Calculated properties

compound, symmetry, method, result
BiCuTe2 (bismuth copper telluride), "Pnma, orthorhombic", r2SCAN+rVV10, electron density of states mass 0.90 m_e; effective density of conduction states at 300 K 2.1e+19 per cm³; distance to the next conduction band 0.00 eV; hole mass 0.92 m_e; hole density of states mass 1.8 m_e; effective density of valence states at 300 K 5.9e+19 per cm³
AgSr3SbO6, "R-3c, rhombohedral", r2SCAN, bulk modulus 102 GPa
Zr2TaZn6 intermetallic, "P6/mmm, hexagonal", r2SCAN, colour CIELAB (L*) 76; colour CIELAB (a*) 2; colour CIELAB (b*) 4; colour CIELAB (C*) 5
CuGa12Al6, R-3, r2SCAN, mean Bader charge (Cu) -0.24 e; mean Bader charge (Ga) -0.47 e; mean Bader charge (Al) 0.98 e